DFT results

rev-vdW-DF2 run on SiH4 adsorbed on Si-terminated tetragonal WSi2(112) precovered with 7.2 Si per nm², 1.24 nm² cell finished: longest Si–H bond in the adsorbed species = 1.50 Å
rev-vdW-DF2 run on adsorbed SiH₄ on NiSi(111) (mixed Ni/Si termination, CO precoverage 8.6 nm⁻²), supercell area of 1.16 nm² (remark: the surface itself rearranges) finished: longest Si–H bond in the adsorbed species = 1.50 Å
rev-vdW-DF2 run on Si3H8 adsorbed on Si-terminated tetragonal MoSi2(112) precovered with 5.6 I per nm², 1.24 nm² cell (remark: the surface itself rearranges; the search may have missed a lower arrangement of the layer) finished: longest Si–H bond in the adsorbed species = 1.50 Å, longest Si-Si bond length in the adsorbate = 2.36 Å